{"formula": "Na8Mg2In4SnGeTeSe4S11", "sg": "P1", "xc": "r²SCAN", "K_0 [GPa]": 28}
{"formula": "ilmenite-type CuVO3", "sg": "R-3", "xc": "r2SCAN+U", "K_0 [GPa]": 168}
{"formula": "Li1 Ni1 Sc1 Sn1", "sg": "F-43m", "xc": "r²SCAN", "K_0 [GPa]": 99}
{"formula": "C4 N3 Pt1 Ta4 W4", "sg": "P-6m2", "xc": "PBEsol", "K_0 [GPa]": 358}
{"formula": "Ba1 La1 Pd6", "sg": "P4/mmm", "xc": "r²SCAN", "K_0 [GPa]": 95}
{"formula": "Nb4Ge4Sb3Te", "sg": "P4mm", "xc": "r²SCAN", "K_0 [GPa]": 126}
{"formula": "Al3 Ga5 Ge1 O14", "sg": "P1", "xc": "PBEsol", "K_0 [GPa]": 216}
{"formula": "Rh1 Ru1 Y2", "sg": "Fm-3m", "xc": "r²SCAN", "K_0 [GPa]": 119}
{"formula": "ZnGeN2 (zinc germanium nitride)", "sg": "P-4m2", "xc": "r²SCAN", "K_0 [GPa]": 191}
{"formula": "Ag7 F48 Gd1 In1 Mn7", "sg": "P1", "xc": "r2SCAN+U", "K_0 [GPa]": 31}
{"formula": "O5 Si1 V2", "sg": "P-1", "xc": "r2SCAN+U", "K_0 [GPa]": 161}
{"formula": "Al1 Cu1 Mn2 O6", "sg": "Ibca", "xc": "r2SCAN+U", "K_0 [GPa]": 199}
{"formula": "Au1 Na1 Pd6", "sg": "Fm-3m", "xc": "r²SCAN", "K_0 [GPa]": 146}
{"formula": "Hf4 N4 Sb1 Te1", "sg": "P2/m", "xc": "r²SCAN", "K_0 [GPa]": 149}
{"formula": "Br48 Cu8 Mo1 Sc1 Tl22", "sg": "P-1", "xc": "r2SCAN+U+rVV10", "K_0 [GPa]": 31}
{"formula": "Br1 Li1 O3 U1", "sg": "Imma", "xc": "r2SCAN+D4", "K_0 [GPa]": 45}